Simulation summary

compound & case & functional & remark & core-level Ga 2p3/2 binding-energy shift (relative to the substrate's own line) [eV] & initial-state part of the Ga 2p3/2 shift (relative to the substrate's own line) [eV] & final-state (screening) part of the Ga 2p3/2 shift (relative to the substrate's own line) [eV] \\
\hline
bare GaN(10-10) surface & surface Ga atom (bonded to 3 N, and to O of the adsorbate; level with the adsorbate-free surface's top heavy atom) beside intact adsorbed HCOOH, 1.01 nm⁻² coverage & r²SCAN ΔSCF on r²SCAN+rVV10 geometries & its lab check passed, but had no case like this; at best metastable, as a reacted form is lower & 0.38 & 0.03 & 0.35 \\